According to LAK on r2SCAN geometries, an O atom (bonded to 1 In, 1 Ga and 2 Zn; 3.85 Å from the defect) at interstitial H (charge -1; as a hydroxyl; nearest metals Zn at 2.4 Å, Zn at 2.5 Å, Ga at 2.5 Å, Ga at 2.5 Å and In at 2.8 Å) in amorphous-phase InGaZnO4 (remark: such values missed their lab check; a learned potential made the glass; metals trap two of the electrons, and in HSE06 such forms are almost never as stable as charge +1) has a quadrupole coupling C_Q of ¹⁷O of -2.74 MHz.
At the PBEsol ΔSCF on r2SCAN+rVV10 geometries level, a C atom (bonded to 2 H and 2 C; one of 2 alike) of intact adsorbed tricarbonyl(1,3-cyclohexadiene)ruthenium on clean Mo(110) surface (surface concentration Γ = 0.89 nm⁻²) (remark: not checked against measurements; a charge-transfer final state, so the main line may lie higher) shows a core-level C 1s binding-energy shift (relative to C bonded to 2 H and 2 C in gaseous Ru(chd)(CO)3, after adding the adsorbate-free surface's work function) of -1.12 eV.
At the transition-state theory on ωB97M-V//r2SCAN+rVV10 level, bis(ethylcyclopentadienyl)ruthenium adsorbed on amorphous HfO2 with 6.7 OH per nm² (1.19 nm² cell) (remark: not checked against measurements; crowded by its periodic images; one patch of a glass that a learned potential made) shows a Arrhenius activation energy of molecular desorption (250 °C) of 1.41 eV, a log10 of the rate constant of molecular desorption in s⁻¹ (150 °C) of 0.8, a log10 of the rate constant of molecular desorption in s⁻¹ (250 °C) of 4.0, a log10 of the rate constant of molecular desorption in s⁻¹ (350 °C) of 6.2 and a log10 of the rate constant of molecular desorption in s⁻¹ (450 °C) of 7.7.
According to HSE06-D3(BJ)//r2SCAN+rVV10, the etch step (*Ge)2(*GeCl)GeCl + H2O(g) → (*Ge)2(*GeCl)Ge(OH) + HCl(g) (H2O replacing Cl) on Ge(100)-(2×1), with one Cl on each dimer atom (1.28 nm² cell) (remark: its k-points omit Γ, so the gap may be too wide) has a computed gap of the thin slab with its surface states (before the step) of 1.69 eV, a highest occupied level of the slab (before the step, relative to vacuum) of -6.68 eV, a lowest unoccupied level of the slab (before the step, relative to vacuum) of -5.00 eV, a computed gap of the thin slab with its surface states (after the step, with any gaseous product gone) of 1.69 eV, a highest occupied level of the slab (after the step, with any gaseous product gone, relative to vacuum) of -6.54 eV and a lowest unoccupied level of the slab (after the step, with any gaseous product gone, relative to vacuum) of -4.85 eV.
At the ωB97X-D3(BJ) level, gaseous BCl2(PH3)⁺ (singlet, cation of: dichloro(phosphine)boron) shows a B-Cl distance (center to ligand) of 1.701 Å, a B-P distance of 1.972 Å, a Cl-B-Cl angle of 128 degrees, a smallest Cl-B-P angle of 115 degrees and a largest Cl-B-P angle of 117 degrees.
At the DFT-r2SCAN level, Ta (tantalum) [Im-3m, cubic] (under uniaxial tension along [110], all other stress components relaxed) (remark: past the first instability in r2SCAN) shows a stiffness of the softest long-wavelength acoustic wave (at 10% tensile strain) of 23.4 GPa, a stiffness of the softest long-wavelength acoustic wave (at 12.5% tensile strain) of 32.5 GPa, a stiffness of the softest long-wavelength acoustic wave (at 20% tensile strain) of 10.8 GPa and a stiffness of the softest long-wavelength acoustic wave (at 30% tensile strain) of -9.2 GPa.
According to rev-vdW-DF2, atomic Si adlayer on Ru(10-15) (cell cross-section 1.35 nm^2) has a work function (7.4 per nm²) of 4.97 eV, a mean Bader charge per adsorbate (7.4 per nm²) of 0.30 e, a work function (8.9 per nm²) of 4.94 eV, a mean Bader charge per adsorbate (8.9 per nm²) of 0.30 e, a work function (11.8 per nm²) of 4.99 eV and a mean Bader charge per adsorbate (11.8 per nm²) of 0.27 e.
At the ωB97M-V/SMD//B3LYP-D4 with no outer waters level, aqueous [VO(C2HO4)(OH)(H2O)2]⁺ (distorted octahedral, singlet, ligand bound by 2 carboxyl O, protonated at carboxyl O; ligand, in any protonation state: oxalate) shows a HOMO energy of -11.283 eV, a LUMO energy (may be a diffuse state) of -1.642 eV, a continuum solvation energy of -373.6 kJ/mol and a dipole moment (about the center of mass) of 14.11 D.